DFT results

[r2SCAN meta-GGA] V4CrZrC2 [C2/m], 2/2 SL: DOS within ~0.4 eV of EF = 0.631 states/eV per atom
[vdW-DF2] Cu6PtPdMg4 [R-3m], 1/1 SL: DOS within ~0.4 eV of EF = 0.308 states/eV per atom
[BLYP] MoNi3Cu4 [P-4m2]: DOS within ~0.4 eV of EF = 0.986 states/eV per atom, highest spin moment of any atom = 0.000 μ_B
[r2SCAN meta-GGA] Ti2TaNbBi2 [P21/m], 2 + 2 superlattice (remark: doubtful: the average over energy may be far from the value at the Fermi level itself, and can even change the other way): DOS within ~0.4 eV of EF = 0.633 states/eV per atom
[r2SCAN meta-GGA] Cu2Pd3Mg [P-3m1]: DOS within ~0.4 eV of EF = 0.225 states/eV per atom
[r2SCAN+rVV10] Ir4NiCoSi4 [P-3m1], 1/1 SL: DOS within ~0.4 eV of EF = 0.332 states/eV per atom
[r2SCAN+SOC] ZrHfN [P2/m]: DOS within ~0.4 eV of EF = 0.629 states/eV per atom
[rVV10] WTaS4 [R3m], 2/2 SL: DOS within ~0.4 eV of EF = 0.344 states/eV per atom
[HSE06 hybrid DFT] Ir2Ru4Zr3Hf3 [P4/mmm], 1/1 SL: DOS within ~0.4 eV of EF = 0.392 states/eV per atom
[r2SCAN meta-GGA] ordered NdIn0.5Al0.5 [P4/mmm]: DOS within ~0.4 eV of EF = 1.213 states/eV per atom, spin polarization around the Fermi energy = 51.26 %, highest spin moment of any atom = 3.383 μ_B
[DFT (PBEsol)] TaZrSiGe3 [Pmm2], 1/1 SL: DOS within ~0.4 eV of EF = 0.539 states/eV per atom
[MS0] LiYbAg2SbP [P3m1], 1 + 1 superlattice: DOS within ~0.4 eV of EF = 0.132 states/eV per atom
[HSE06 hybrid DFT] InNb2Ta [P2/c], 2/2 SL: DOS within ~0.4 eV of EF = 0.573 states/eV per atom
[DFT (PBEsol)] WCrB8 [Pmn21], 2/2 SL: DOS within ~0.4 eV of EF = 0.120 states/eV per atom
[r2SCAN meta-GGA] Sr2Mg4CuAu [Amm2], 1 + 1 superlattice: DOS within ~0.4 eV of EF = 0.513 states/eV per atom
[r2SCAN meta-GGA] RuFeK2O6 [R-3m], 2/2 SL: DOS within ~0.4 eV of EF = 0.410 states/eV per atom, spin polarization around the Fermi energy = 7.61 %, highest spin moment of any atom = 3.503 μ_B
[vdW-DF2] Cu2V5Ta5 [Pmmm], 1/1 SL: DOS within ~0.4 eV of EF = 1.245 states/eV per atom
[r2SCAN meta-GGA] Ni8IrCoNb2 [P-4m2], 1/1 SL: DOS within ~0.4 eV of EF = 0.758 states/eV per atom, spin polarization around the Fermi energy = -23.74 %, highest spin moment of any atom = 1.851 μ_B
[GFN1-xTB (tight binding)] NbSeS [P-3m1], 2 + 2 superlattice: DOS within ~0.4 eV of EF = 0.988 states/eV per atom
[DFT (PBEsol)] Co2TiTa [P4/mmm], 1/1 SL: DOS within ~0.4 eV of EF = 1.297 states/eV per atom, spin polarization around the Fermi energy = 2.70 %, highest spin moment of any atom = 0.850 μ_B
[HSE06 hybrid DFT] SnNiLaN [P4/nmm]: DOS within ~0.4 eV of EF = 0.301 states/eV per atom
[DFT (PBEsol)] WMnP2 [P63/mmc]: DOS within ~0.4 eV of EF = 0.524 states/eV per atom, spin polarization around the Fermi energy = -7.67 %, highest spin moment of any atom = 1.609 μ_B
[BEEF-vdW] VCrB2 [Amm2], 3 + 3 superlattice: DOS within ~0.4 eV of EF = 0.539 states/eV per atom
[r2SCAN meta-GGA] MnAuS2 [P2/c]: DOS within ~0.4 eV of EF = 0.450 states/eV per atom, spin polarization around the Fermi energy = -22.40 %, highest spin moment of any atom = 2.411 μ_B
[PBEsol+SOC] AlB2-type YB2: DOS within ~0.4 eV of EF = 0.345 states/eV per atom
[DFT (PBEsol)] Bi2SnGaAl [P4/mmm], 2/2 SL: DOS within ~0.4 eV of EF = 0.534 states/eV per atom
[r2SCAN meta-GGA] Ba2Cu3 [R-3m]: DOS within ~0.4 eV of EF = 0.518 states/eV per atom
[HSE06 hybrid DFT] GaPtLaN [P4/nmm]: DOS within ~0.4 eV of EF = 0.240 states/eV per atom
[EV93] GaAl4Mn2Ge [P-3m1], 2/2 SL: DOS within ~0.4 eV of EF = 0.592 states/eV per atom, spin polarization around the Fermi energy = -36.52 %, highest spin moment of any atom = 1.621 μ_B
[DFT (PBEsol)] GaAl2WHf2 [C2/m]: DOS within ~0.4 eV of EF = 0.602 states/eV per atom
[DFT-LDA] BiPt2BaSb [P21/m]: DOS within ~0.4 eV of EF = 0.527 states/eV per atom
[r2SCAN+rVV10] Hf3Zr3Ge2N [P31m], 1 + 1 superlattice: DOS within ~0.4 eV of EF = 0.710 states/eV per atom